Simulation summary

Rh-Pt compound RhPt₂ [P3̄m1], biaxially strained by +2.25% in the (0001) plane, cell otherwise fixed / PBE (remark: without LO-TO splitting) / highest Γ-point phonon frequency: 180 cm⁻¹
NiClI, 2D sheet / PBE+U / calculated E_gap: 2.0 eV
InScAl2N4 [P3m1], at 3 GPa / r2SCAN / mean atomic volume: 12 Å^3/atom
TiGe2O6 [C2], -2% biaxial strain in the (010) plane / PBE (remark: doubtful) / hole effective mass mh* harmonically averaged over directions: 4.494 m_e
In₆Ga₂Se₅S₃ [P3m1], uniaxially strained by +3% along [11̄00], zero transverse strain / PBE+D3(BJ) / E_strain: 5.113 meV per atom / uniaxial stress σ (positive in tension): 2.052 GPa
SrCaSi (strontium calcium silicide) [Pnma], +2% (001) biaxial strain / PBEsol / hole effective mass mh* harmonically averaged over directions: 0.452 m_e / E_strain: 4.344 meV per atom / mean in-plane stress (negative in compression): 1.180 GPa
Ga2AlSb3 [P3m1], +2% biaxial strain in the (10-10) plane, other dimensions held / PBEsol / lowest ω_opt(Γ) (< 0 if imaginary): 28.32 cm⁻¹
Ga₆As₅Sb [Cm] / PET-OMat-S (machine-learned potential) / mean atomic volume: 25 Å^3/atom
ordered Zr₀.₅Ti₀.₅O₂ [C2/m], +1.5% (010) biaxial strain / r2SCAN / mean atomic volume: 14 Å^3/atom
scandium orthotantalate (ScTaO₄) [Pc], P = 6 GPa / PBE0 / calculated E_gap: 5.5 eV
ordered In₀.₅Ga₀.₅S, 2D sheet / PBE0@PBE (remark: doubtful) / valence band maximum below the vacuum level: 7.4 eV
Ba2LaNbO6 [C2/m], -2.4% biaxial strain in the (001) plane / PBEsol / distance from Ba to its farthest first-shell neighbor: 2.730 angstrom / strain perpendicular to the (001) plane: 2.562 %
brookite (titanium(IV) oxide) / r2SCAN / calculated E_gap: 2.7 eV; vs experiment: band gap = 3.2 eV (brookite, approximate)
CuCoAl [Pmmm], on the lattice of CuRhAl / r2SCAN / calculated E_gap: 0.0 eV
HfTiVN₃ (hafnium titanium vanadium nitride) [C2/c] / PET-OMat-S (machine-learned potential) / Γ-point frequency of the computational cell's topmost phonon branch: 713.0 cm⁻¹ / ΔE relative to the Imm2 configuration: -0.655 meV per atom
CuFe5Se6 [P-3m1], -2% uniaxial strain along [11-20] / PBEsol / density of states N(E) averaged over approximately EF ± 0.4 eV: 0.966 states/eV per atom / near-EF spin polarization: -29.78 % / largest local magnetic moment (spin contribution): 2.054 μ_B / E_strain: 3.524 meV per atom / uniaxial stress σ (positive in tension): -3.203 GPa
Ni₆Sn₄C (nickel tin carbide) [P6₃/mmc] / PBE / largest local magnetic moment (spin contribution): 0.000 μ_B
Ti₂P₂As₃I₃ [Cm], uniaxially strained by +3% along [010], zero transverse strain / PBE / density of states N(E) averaged over approximately EF ± 0.2 eV: 0.439 states/eV per atom
ordered Hf₀.₅Zr₀.₅O₂ [Pc], P = 10 GPa / PBEsol / lattice constant a: 4.975 angstrom / unit cell dimension b: 5.190 angstrom / c lattice constant: 5.069 angstrom / volumetric mass density: 8.549 g/cc / mean nearest-neighbour (NN) spacing: 2.044 angstrom / minimum first-shell distance around Hf: 2.022 angstrom
Pb-Pd compound Pb₂Pd [I4/mmm] / PBEsol / density of states N(E) averaged over approximately EF ± 0.2 eV: 0.596 states/eV per atom / average electron speed at the Fermi level: 7.528 10⁵ m/s
Al₂BN₃ [P6₃mc] / HSE06@PBE / calculated smallest valence-to-conduction band gap at the same k-point: 6.011 eV
L12 NiAu₃ [Pm3̄m], +1.5% uniaxial strain parallel to [110] / PBEsol / E_strain: 0.863 meV per atom / uniaxial stress σ (positive in tension): 1.071 GPa
HfNi₂Si₂ (hafnium nickel silicide) [I4/mmm], +0.8% (001) biaxial strain / PBEsol / density of states N(E) averaged over approximately EF ± 0.2 eV: 0.518 states/eV per atom
HgMnSe₂ (mercury manganese selenide) [P3m1] / r2SCAN / total magnetic moment per atom: 1.2 μB per atom